Computed values

Formula  Space group  System  Method  Remark  Result
Ti$_{3}$Sb  I4/mcm, no. 140  -  LDA  doubtful: it includes the strain energy of another functional's geometry  formation energy -0.37 eV per atom
V$_{2}$NbMoS$_{8}$  Imm2, no. 44  Cd$_\text{V}$ defect, substitution level 1/4  r²SCAN+D3(BJ)  -  mean density of states in a window of roughly ±0.4 eV centred on E$_{F}$ 0.487 states/eV per atom; spin polarization near E$_{F}$ 23.04 %; M$_{tot}$ per cell 2.448 μB; maximum local spin moment 1.064 μB
NbSi$_{4}$C$_{5}$  I$\bar{4}$m2, no. 119  neutral Si$_\text{Nb}$ defect, relative to the pure elements, supercell of 50 atoms  GGA-PBEsol  doubtful: the cells may differ in a second way, such as a distortion that only some of them made, so their differences needn't come from the stated change  formation energy E$_{f}$ -1.59 eV
Ca2Mn2O2SSe  P1  neutral Mn vacancy (9-fold site), 32-atom cell, from the pure elements  r²SCAN+rVV10  doubtful: it includes the strain energy of another functional's geometry  formation energy E$_{f}$ 3.61 eV
RbBeCl$_{3}$  Cmc2$_{1}$, no. 36  neutral Vac$_\text{Be}$ defect, relative to the pure elements, supercell of 30 atoms  GGA-PBEsol  -  formation energy E$_{f}$ 4.96 eV
(001) BaPdGe surface  P2$_{1}$3, no. 198  film 6.7 angstroms in thickness  GGA-PBEsol  -  electron work function 3.19 eV
(001) Au$_{5}$Zn$_{2}$Al$_{2}$ surface  C2/m, no. 12  film 10.4 angstroms in thickness  r²SCAN  -  surface formation energy 0.67 J/m²
(110) Ti$_{2}$NbCN$_{2}$ surface  I4mm, no. 107  film 6.4 angstroms in thickness  PET-OMat-S (machine-learned potential)  -  surface formation energy 1.14 J/m²
Hf4NbVGe4  P4/m  -  GGA-PBEsol  -  average volume per atom 17.3 Å³/atom
Mg$_{4}$ZnSTe$_{3}$Se  P1, no. 1  -  HSE  -  calculated E$_{g}$ 2.99 eV
Hf$_{2}$Zr$_{3}$C$_{5}$  C2/m, no. 12  N$_\text{C}$ defect (next to 4 Hf and 2 Zr), substitution level 1/15  HSE  -  mean density of states in a window of roughly ±0.4 eV centred on E$_{F}$ 0.105 states/eV per atom
NbWCo6  P-6m2  neutral C interstitial, 24-atom cell  GGA-PBEsol  -  displacement d$_{max}$ of the most displaced host atom 0.101 Å